First-principles data

Task: estimate the r²SCAN result for monoclinic ordered GeS$_{0.5}$Te$_{0.5}$ (Cm) (+1% biaxial strain in the (001) plane) (remark: doubtful).
Answer: unit-cell edge length a 7.781 Å

Q: What does PBEsol give for a two-dimensional crystal of ordered Sn$_{0.5}$Ge$_{0.5}$S$_{2}$?
A: The unit-cell edge length a is 3.517 Å, the unit-cell edge length b is 6.111 Å, the mean nearest-neighbour (NN) spacing is 2.446 Å and the thickness between the outermost atoms is 2.902 Å.

Q: What does rev-vdW-DF2 give for monoclinic Al$_{2}$B$_{3}$N$_{4}$P (Cm) (at 3 GPa)?
A: The unit-cell edge length a is 21.92 Å, the unit-cell edge length b is 2.876 Å, the c is 3.384 Å, the calculated density is 2.701 g/cm³, the mean nearest-neighbour (NN) spacing is 1.540 Å and the distance from boron to the closest atom in its first coordination shell is 1.390 Å.

Q: What does PBEsol give for rhombohedral ordered Mg$_{0.5}$Zn$_{0.5}$Se (R3m) (at 4.5 GPa)?
A: The unit-cell edge length a is 3.987 Å, the c is 19.70 Å, the calculated density is 4.549 g/cm³, the mean nearest-neighbour (NN) spacing is 2.421 Å, the distance from selenium to the closest atom in its first coordination shell is 2.392 Å and the largest Se–ligand distance in the first coordination shell is 2.510 Å.

Q: What does PBEsol give for galena (PbS) (Fm-3m) (started as rocksalt)?
A: The unit-cell edge length a is 5.903 Å, the calculated density is 7.727 g/cm³, the mean nearest-neighbour (NN) spacing is 2.951 Å and the shortest interatomic distance involving Pb is 2.951 Å.
In the lab, it shows a = 5.936 Å (galena) and a density of 7.5 g/cm³ (cubic).

Q: What does PBE give for monoclinic PtPd$_{2}$NiGe$_{4}$ (Pm)?
A: The unit-cell edge length a is 5.692 Å, the unit-cell edge length b is 3.632 Å, the c is 6.181 Å, the calculated density is 9.839 g/cm³, the mean nearest-neighbour (NN) spacing is 2.469 Å and the cell angle beta (conventional cell) is 90.03 deg.

Task: estimate the rev-vdW-DF2 result for monoclinic MoSeTe (Pm) (+0.8% biaxial strain in the (001) plane).
Answer: unit-cell edge length a 5.957 Å, unit-cell edge length b 3.445 Å, c 13.61 Å, calculated density 7.194 g/cm³, mean nearest-neighbour (NN) spacing 2.610 Å and distance from selenium to the closest atom in its first coordination shell 2.544 Å

Q: What does PBEsol give for TiSn3S8 (R-3m)?
A: The unit-cell edge length a is 7.324 Å, the c is 17.22 Å, the calculated density is 4.113 g/cm³, the mean nearest-neighbour (NN) spacing is 2.496 Å, the distance from tin to the closest atom in its first coordination shell is 2.566 Å and the largest Sn–ligand distance in the first coordination shell is 2.568 Å.